Simulation summary

MgH2O2, 2D sheet by DFT-LDA -> in-plane ⟨Y_2D⟩ 67.65 N/m
HfSeTe, 2D sheet by DFT (PBE) -> in-plane ⟨Y_2D⟩ 55.33 N/m
GeSb2Te4, sheet by PET-OMat-S (machine-learned potential) -> in-plane ⟨Y_2D⟩ 55.20 N/m
Cu2SO4, 2D sheet by DFT (PBE) -> in-plane ⟨Y_2D⟩ 31.32 N/m